Computed values

rutile cell of 8 TiO2 formula units with 1 Ti replaced with Zn and 2 H inserted interstitially, minimum-energy arrangement among those tried, cell and ions relaxed to zero stress, Cm, a ≤ b along the undistorted rutile axes, single-domain state, fixed cell, 0 K; PBEsol (remark: the same calculation in r2SCAN+rVV10 missed its lab check; undoped rutile TiO2 comes out much too soft); permittivity between fields of ±1 MV/cm (along c) 95.6; polarization induced by 1 MV/cm (along c) 8.38 μC/cm²; energy density stored at 1 MV/cm (along c) 4.15 J/cm³
tin-alloyed rutile TiO2 containing 1 Sn in place of Ti per 8 formula units, (101) film coherently strained to MoO2, space group P1, axes of the ideal rutile cell, single domain at 0 K and constant strain; PBEsol (remark: the same calculation in r2SCAN+rVV10 missed its lab check; for one orientation of the dopants; the cell is polar, so this may be a frozen ferroelectric's response; undoped rutile TiO2 comes out much too soft); permittivity between fields of ±1 MV/cm (normal to the film) 125; polarization induced by 1 MV/cm (normal to the film, in the stiffer sense) 10.66 μC/cm²; energy density stored at 1 MV/cm (normal to the film, in the stiffer sense) 5.21 J/cm³
anatase TiO2 with 2 Pb for Ti and 2 O vacancies in 8 formula units, lowest arrangement found, stress-free, space group P-1, the ideal anatase cell's axes a ≤ b, single domain at 0 K and fixed strain; LDA (remark: the same calculation in r2SCAN+rVV10 missed its lab check; the anatase cell is probably only metastable); permittivity between fields of ±1 MV/cm (along c) 21.2; polarization induced by 1 MV/cm (along c) 1.79 μC/cm²; energy density stored at 1 MV/cm (along c) 0.90 J/cm³
cerium-alloyed rutile TiO2 containing 3 Ce in place of Ti per 8 formula units, one quasi-random cell, stress-free, space group C2, the ideal rutile cell's axes a ≤ b, single domain at 0 K and fixed strain; LDA (remark: the same calculation in r2SCAN+rVV10 missed its lab check; the cell is polar, so this may be a frozen ferroelectric's response; undoped rutile TiO2 comes out much too soft); permittivity between fields of ±1 MV/cm (along c) 49.5; polarization induced by 1 MV/cm (along c) 4.30 μC/cm²; energy density stored at 1 MV/cm (along c) 2.15 J/cm³
La/Al co-doped SrTiO3 perovskite (1 La replacing Sr and 1 Al replacing Ti per 4 f.u.), most stable arrangement found, (001)-oriented film, -1% in-plane biaxial strain, P2 symmetry, pseudocubic a ≤ b, monodomain, clamped-cell response at 0 K; r2SCAN+rVV10 with PBEsol's Born charges and ε∞ (remark: this method missed its lab check; for one orientation of the dopants; omits the quantum motion that keeps real SrTiO3 non-polar); permittivity between fields of ±1 MV/cm (normal to the film) 66.2; polarization induced by 1 MV/cm (normal to the film, in the stiffer sense) 5.76 μC/cm²; energy density stored at 1 MV/cm (normal to the film, in the stiffer sense) 2.79 J/cm³
TiO2 (rutile), (111) film strained to take up 50% of its lattice mismatch with RuO2, single-domain C2/m phase, ideal rutile frame with a ≤ b, at 0 K and constant strain; PBEsol (remark: the same calculation in r2SCAN+rVV10 missed its lab check; undoped rutile TiO2 comes out much too soft); permittivity between fields of ±1 MV/cm (normal to the film) 352; polarization induced by 1 MV/cm (normal to the film) 31.10 μC/cm²; energy density stored at 1 MV/cm (normal to the film) 13.24 J/cm³
La/F co-substituted rutile TiO2 (1 Ti-site La and 1 O-site F per 16 f.u.), minimum-energy arrangement among those tried, cell and ions relaxed to zero stress, Cm, a ≤ b along the undistorted rutile axes, single-domain state, fixed cell, 0 K; PBEsol (remark: the same calculation in r2SCAN+rVV10 missed its lab check; the rutile cell is partly reconstructed; the rutile cell can't hold a distortion that may lower it; the cell is polar, so this may be a frozen ferroelectric's response; undoped rutile TiO2 comes out much too soft); permittivity between fields of ±1 MV/cm (along b) 115; polarization induced by 1 MV/cm (along b, in the stiffer sense) 9.49 μC/cm²; energy density stored at 1 MV/cm (along b, in the stiffer sense) 3.88 J/cm³; polarization induced by 1 MV/cm (along b, in the softer sense) 10.70 μC/cm²; energy density stored at 1 MV/cm (along b, in the softer sense) 4.17 J/cm³
hafnium-alloyed rutile TiO2 containing 1 Hf in place of Ti per 8 formula units, single-domain C2/m phase at 0 K, (001) thin film with -2% in-plane biaxial strain, axes as in undistorted rutile, a ≤ b, strain held fixed; LDA (remark: the same calculation in r2SCAN+rVV10 missed its lab check; undoped rutile TiO2 comes out much too soft); permittivity between fields of ±1 MV/cm (normal to the film) 190; polarization induced by 1 MV/cm (normal to the film) 16.77 μC/cm²; energy density stored at 1 MV/cm (normal to the film) 7.57 J/cm³
TiO2 (rutile), (100) film at -1% biaxial strain, space group Pnnm, the ideal rutile cell's axes, single domain at 0 K and fixed strain; PBEsol (remark: the same calculation in r2SCAN+rVV10 missed its lab check; its symmetry isn't settled; undoped rutile TiO2 comes out much too soft); permittivity between fields of ±1 MV/cm (normal to the film) 246; polarization induced by 1 MV/cm (normal to the film) 21.68 μC/cm²; energy density stored at 1 MV/cm (normal to the film) 9.00 J/cm³
perovskite modification of SrTiO3, (111) film clamped to the lattice of SrMoO3, space group Cc, pseudocubic axes a ≤ b ≤ c, single domain at 0 K and fixed strain; PBEsol (remark: the same calculation in r2SCAN+rVV10 missed its lab check; functionals give different space groups; seems to include a switch that may be irreversible; the cell is polar, so this may be a frozen ferroelectric's response; omits the quantum motion that keeps real SrTiO3 non-polar); permittivity between fields of ±1 MV/cm (normal to the film) 389; polarization induced by 1 MV/cm (normal to the film, in the stiffer sense) 27.23 μC/cm²; energy density stored at 1 MV/cm (normal to the film, in the stiffer sense) 8.77 J/cm³
a (001) superlattice of perovskite SrTiO3 and SrSnO3, 1 and 1 cation planes in turn, stress-free, space group P1, pseudocubic axes a ≤ b, single domain at 0 K and fixed strain; r2SCAN+rVV10 with PBEsol's Born charges and ε∞ (remark: this method missed its lab check; functionals disagree on how polar it is; the cell is polar, so this may be a frozen ferroelectric's response; its symmetry isn't settled; omits the quantum motion that keeps real SrTiO3 non-polar); permittivity between fields of ±1 MV/cm (normal to the layers) 26.8; polarization induced by 1 MV/cm (normal to the layers, in the stiffer sense) 2.29 μC/cm²; energy density stored at 1 MV/cm (normal to the layers, in the stiffer sense) 1.12 J/cm³; polarization induced by 1 MV/cm (normal to the layers, in the softer sense) 2.29 μC/cm²; energy density stored at 1 MV/cm (normal to the layers, in the softer sense) 1.18 J/cm³
anatase TiO2 with 3 Ge for Ti in 8 formula units, one quasi-random cell, stress-free, space group P2, the ideal anatase cell's axes a ≤ b, single domain at 0 K and fixed strain; r2SCAN+rVV10 with PBEsol's Born charges and ε∞ (remark: this method missed its lab check); permittivity between fields of ±1 MV/cm (along b) 26.6; polarization induced by 1 MV/cm (along b, in the stiffer sense) 2.26 μC/cm²; energy density stored at 1 MV/cm (along b, in the stiffer sense) 1.13 J/cm³; polarization induced by 1 MV/cm (along b, in the softer sense) 2.27 μC/cm²; energy density stored at 1 MV/cm (along b, in the softer sense) 1.13 J/cm³
rutile TiO2 supercell (8 formula units) containing 1 oxygen vacancy and 1 Mg substituting for Ti, pseudomorphic (101) film on RuO2, lowest-energy arrangement identified, space group P1, parent rutile axes, single-domain constant-strain response at 0 K; LDA (remark: the same calculation in r2SCAN+rVV10 missed its lab check; for one orientation of the dopants; undoped rutile TiO2 comes out much too soft); permittivity between fields of ±1 MV/cm (normal to the film) 69.6; polarization induced by 1 MV/cm (normal to the film, in the stiffer sense) 5.99 μC/cm²; energy density stored at 1 MV/cm (normal to the film, in the stiffer sense) 2.95 J/cm³
perovskite NdLuO3, stress-free, space group Pnma, pseudocubic axes a ≤ b ≤ c, single domain at 0 K and fixed strain; PBEsol (remark: not checked against measurements); permittivity between fields of ±1 MV/cm (along c) 29.0; polarization induced by 1 MV/cm (along c) 2.48 μC/cm²; energy density stored at 1 MV/cm (along c) 1.23 J/cm³
perovskite SrTiO3 with 1 Na for Sr and 1 F for O in 8 formula units, lowest arrangement found, stress-free, space group Cm, pseudocubic axes a ≤ b ≤ c, single domain at 0 K and fixed strain; LDA (remark: the same calculation in r2SCAN+rVV10 missed its lab check; seems to include a switch that may be irreversible; the cell is polar, so this may be a frozen ferroelectric's response; omits the quantum motion that keeps real SrTiO3 non-polar); permittivity between fields of ±1 MV/cm (along a) 168; polarization induced by 1 MV/cm (along a, in the stiffer sense) 12.80 μC/cm²; energy density stored at 1 MV/cm (along a, in the stiffer sense) 4.49 J/cm³; polarization induced by 1 MV/cm (along a, in the softer sense) 16.69 μC/cm²; energy density stored at 1 MV/cm (along a, in the softer sense) 4.86 J/cm³
a (100) superlattice of anatase TiO2 and ZrO2, 1 and 1 cation planes in turn, stress-free, space group P21/m, the ideal anatase cell's axes, single domain at 0 K and fixed strain; LDA (remark: the same calculation in r2SCAN+rVV10 missed its lab check); permittivity between fields of ±1 MV/cm (normal to the layers) 25.2; polarization induced by 1 MV/cm (normal to the layers) 2.14 μC/cm²; energy density stored at 1 MV/cm (normal to the layers) 1.07 J/cm³